{"compound": "YAgMnCl₆", "space_group": "P3̄1c", "method": "r²SCAN+U+rVV10", "mean atomic volume [Å³/atom]": 24.7}
{"compound": "SrCdBiH", "space_group": "P4/nmm", "method": "DFT-HSE06", "computed smallest direct band-gap energy E_g,dir [eV]": 1.02, "computed E_g (with SOC) [eV]": 0.27, "computed lowest direct energy gap with spin–orbit effects [eV]": 0.37}
{"compound": "Sr3Sb5", "space_group": "P-1", "method": "r²SCAN+rVV10", "mean Sr Bader volume [Å3]": 21.0, "mean Sb Bader volume [Å3]": 40.3}
{"compound": "SrGa₄O₇", "space_group": "Pmn2₁", "method": "DFT-r2SCAN", "electron m* (∥ c) [m0]": 0.36, "electron effective mass along b [m0]": 0.36, "a-axis electron effective mass [m0]": 0.37}
{"compound": "C₂₄H₂₄F₆PS₁₆", "space_group": "P1̄", "method": "r²SCAN+rVV10", "L* (CIELAB colour)": 42, "CIELAB red-green coordinate a*": -2, "colour coordinate b*": -3, "C* (CIELAB color)": 4}
{"compound": "NaCo(CO₃)(SO₄)", "space_group": "P1", "method": "r²SCAN+U", "electron effective mass at 13° from the normal to the bc plane [m0]": 30}
{"compound": "Ti₄PdAu", "space_group": "P4/mmm", "method": "DFT-r2SCAN", "ε_1 at 633 nm": -3.6, "optical dielectric constant (imaginary part, 633 nm)": 29}
{"compound": "Zr₂FeAu", "space_group": "P4/mmm", "method": "DFT-r2SCAN", "ε_1 at 633 nm": 1.3, "optical dielectric constant (imaginary part, 633 nm)": 16}